{"formula": "Nb9C8", "sg": "No. 162", "case": "wavelength: 633, thickness: 10", "xc": "PBEsol", "volume-normalized absorption cross-section of a small spherical particle in water, averaged over λ = 400–700 nm [μm² per μm³]": 16.5, "volume-normalized absorption cross-section of a small spherical particle in water, averaged over λ = 700–1350 nm [μm² per μm³]": 4.0, "avg. imaginary dielectric constant from band-to-band transitions (800–2500 nm)": 58.6}
{"formula": "LiPtSb", "sg": "No. 216", "case": "wavelength: 633, thickness: 10", "xc": "PBEsol", "volume-normalized absorption cross-section of a small spherical particle in water, averaged over λ = 400–700 nm [μm² per μm³]": 43.8, "volume-normalized absorption cross-section of a small spherical particle in water, averaged over λ = 700–1350 nm [μm² per μm³]": 2.4, "avg. imaginary dielectric constant from band-to-band transitions (800–2500 nm)": 18.2}
{"formula": "tantalum phosphide (TaP)", "sg": "No. 109", "xc": "r²SCAN", "volume-normalized absorption cross-section of a small spherical particle in water, averaged over λ = 400–700 nm [μm² per μm³]": 10.1}
{"formula": "B2 ruthenium monosilicide", "xc": "r²SCAN", "volume-normalized absorption cross-section of a small spherical particle in water, averaged over λ = 400–700 nm [μm² per μm³]": 10.5}
{"formula": "Sc2TiN3", "sg": "P-3m1", "case": "wavelength: 633, thickness: 10", "xc": "PBEsol", "volume-normalized absorption cross-section of a small spherical particle in water, averaged over λ = 400–700 nm [μm² per μm³]": 13.4, "volume-normalized absorption cross-section of a small spherical particle in water, averaged over λ = 700–1350 nm [μm² per μm³]": 16.9, "avg. imaginary dielectric constant from band-to-band transitions (800–2500 nm)": 12.1}
{"formula": "ZrSiS", "sg": "P4/nmm", "case": "wavelength: 827, thickness: 10", "xc": "r²SCAN", "volume-normalized absorption cross-section of a small spherical particle in water, averaged over λ = 400–700 nm [μm² per μm³]": 11.7, "volume-normalized absorption cross-section of a small spherical particle in water, averaged over λ = 700–1350 nm [μm² per μm³]": 5.9, "avg. imaginary dielectric constant from band-to-band transitions (800–2500 nm)": 10.8}
{"formula": "NaAuTe", "sg": "P63/mmc", "xc": "r2SCAN+rVV10", "volume-normalized absorption cross-section of a small spherical particle in water, averaged over λ = 400–700 nm [μm² per μm³]": 5.9}
{"formula": "Pd2AsTe3Se3", "sg": "No. 146", "case": "wavelength: 633, thickness: 10", "xc": "r²SCAN", "volume-normalized absorption cross-section of a small spherical particle in water, averaged over λ = 400–700 nm [μm² per μm³]": 10.9, "volume-normalized absorption cross-section of a small spherical particle in water, averaged over λ = 700–1350 nm [μm² per μm³]": 2.2, "avg. imaginary dielectric constant from band-to-band transitions (800–2500 nm)": 79.6}
{"formula": "InHfS2", "sg": "No. 166", "case": "wavelength: 633, thickness: 10", "xc": "PBEsol", "volume-normalized absorption cross-section of a small spherical particle in water, averaged over λ = 400–700 nm [μm² per μm³]": 12.6, "volume-normalized absorption cross-section of a small spherical particle in water, averaged over λ = 700–1350 nm [μm² per μm³]": 14.1, "avg. imaginary dielectric constant from band-to-band transitions (800–2500 nm)": 9.0}
{"formula": "Li19Nb3Rh2Te5", "sg": "No. 99", "case": "wavelength: 633, thickness: 10", "xc": "r²SCAN", "volume-normalized absorption cross-section of a small spherical particle in water, averaged over λ = 400–700 nm [μm² per μm³]": 26.0, "volume-normalized absorption cross-section of a small spherical particle in water, averaged over λ = 700–1350 nm [μm² per μm³]": 18.4, "avg. imaginary dielectric constant from band-to-band transitions (800–2500 nm)": 16.8}
{"formula": "niobium phosphide (NbP)", "sg": "No. 109", "xc": "r²SCAN", "volume-normalized absorption cross-section of a small spherical particle in water, averaged over λ = 400–700 nm [μm² per μm³]": 10.5}
{"formula": "Mg2Ru2Ge", "sg": "No. 127", "case": "wavelength: 633, thickness: 10", "xc": "PBEsol", "volume-normalized absorption cross-section of a small spherical particle in water, averaged over λ = 400–700 nm [μm² per μm³]": 17.9, "volume-normalized absorption cross-section of a small spherical particle in water, averaged over λ = 700–1350 nm [μm² per μm³]": 3.6, "avg. imaginary dielectric constant from band-to-band transitions (800–2500 nm)": 19.4}
{"formula": "Li6Zr2Pt4Cd3", "sg": "No. 139", "case": "wavelength: 633, thickness: 10", "xc": "PBEsol", "volume-normalized absorption cross-section of a small spherical particle in water, averaged over λ = 400–700 nm [μm² per μm³]": 24.9, "volume-normalized absorption cross-section of a small spherical particle in water, averaged over λ = 700–1350 nm [μm² per μm³]": 4.7, "avg. imaginary dielectric constant from band-to-band transitions (800–2500 nm)": 37.3}
{"formula": "Mg2Cd", "sg": "No. 139", "case": "wavelength: 633, thickness: 10", "xc": "PBEsol", "volume-normalized absorption cross-section of a small spherical particle in water, averaged over λ = 400–700 nm [μm² per μm³]": 4.5, "volume-normalized absorption cross-section of a small spherical particle in water, averaged over λ = 700–1350 nm [μm² per μm³]": 1.1, "avg. imaginary dielectric constant from band-to-band transitions (800–2500 nm)": 46.7}